Simulation summary

Compound & Space group & Method & Result & experiment \\
\hline
Li2AlF6 & P-3m1 & DFT-PBEsol & mass density 1.620 g/cm³; average nearest-neighbor distance 1.793 Å; unit-cell edge length a 5.640 Å; c-axis length 5.760 Å; average distance from the Li site to its 12 nearest neighbors 3.123 Å & - \\
Ti$_4$SiCN$_2$ & #25 & DFT-PBEsol & mass density 4.249 g/cm³; average nearest-neighbor distance 2.111 Å; unit-cell edge length a 2.927 Å; b lattice parameter 5.429 Å; c-axis length 6.384 Å; average distance from the Ti site to its 6 nearest neighbors 2.297 Å & - \\
Re$_2$GaC & #194 & DFT-r2SCAN & mass density 15.18 g/cm³; average nearest-neighbor distance 2.280 Å; unit-cell edge length a 2.860 Å; c-axis length 14.02 Å; average distance from the Re site to its 3 nearest neighbors 2.137 Å & - \\
In$_6$AsSb$_5$ & #25 & DFT-r2SCAN & mass density 5.574 g/cm³; average nearest-neighbor distance 2.776 Å; unit-cell edge length a 4.585 Å; b lattice parameter 13.79 Å; c-axis length 6.469 Å; average distance from the In site to its 4 nearest neighbors 2.809 Å & - \\
Zn$_2$GeO$_4$ & #74 & DFT-HSE06 & mass density 6.058 g/cm³; average nearest-neighbor distance 1.922 Å; unit-cell edge length a 5.874 Å; b lattice parameter 5.878 Å; c-axis length 8.491 Å; average distance from the Ge site to its 6 nearest neighbors 1.921 Å & Zn2GeO4 (hexagonal, R-3): density 4.82 g/cm³ \\
BaSr$_2$CaSe$_4$ & #10 & DFT-r2SCAN & mass density 4.442 g/cm³; average nearest-neighbor distance 3.120 Å; unit-cell edge length a 7.710 Å; b lattice parameter 4.452 Å; c-axis length 7.719 Å; lattice angle β of the conventional cell 109.4 deg & - \\
Cs2AuAlH6 & Cm & DFT-PBEsol & mass density 4.222 g/cm³; average nearest-neighbor distance 1.900 Å; unit-cell edge length a 8.805 Å; b lattice parameter 8.966 Å; c-axis length 6.193 Å; lattice angle β of the conventional cell 127.1 deg & - \\
Sr$_2$Pd$_2$SbAs & #12 & DFT-r2SCAN & mass density 6.330 g/cm³; average nearest-neighbor distance 2.770 Å; unit-cell edge length a 19.81 Å; b lattice parameter 4.404 Å; c-axis length 7.617 Å; lattice angle β of the conventional cell 112.5 deg & - \\